1. C15 ZrV₂ [Fd3̄m]: DFT (r2SCAN) electrons per atom (filled shells, Zr 4d) 3.2, band centre from the Fermi level (filled shells, Zr 4d) -1.21 eV, electrons per atom (filled shells, V 3d) 3.9, band centre from the Fermi level (filled shells, V 3d) -1.10 eV
2. Ba₂AuZnSn₂ [P6̄m2]: DFT (r2SCAN) electrons per atom (filled shells, Ba 5p) 6.0, band centre from the Fermi level (filled shells, Ba 5p) -13.60 eV, electrons per atom (filled shells, Au 5d) 9.7, band centre from the Fermi level (filled shells, Au 5d) -4.40 eV, electrons per atom (filled shells, Zn 3d) 10, band centre from the Fermi level (filled shells, Zn 3d) -7.18 eV
3. KThPt₂Sb₂ [P3̄m1]: r2SCAN+rVV10 electrons per atom (filled shells, Pt 5d) 9.0, band centre from the Fermi level (filled shells, Pt 5d) -3.38 eV, electrons per atom (filled shells, Sb 5s) 1.6, band centre from the Fermi level (filled shells, Sb 5s) -9.34 eV, electrons per atom (filled shells, Sb 5p) 3.7, band centre from the Fermi level (filled shells, Sb 5p) -2.62 eV
4. NdCuOTe [P4/nmm]: DFT (r2SCAN) electrons per atom (filled shells, Te 5s) 1.7, band centre from the valence band top (filled shells, Te 5s) -11.85 eV, electrons per atom (filled shells, Te 5p) 4.8, band centre from the valence band top (filled shells, Te 5p) -3.38 eV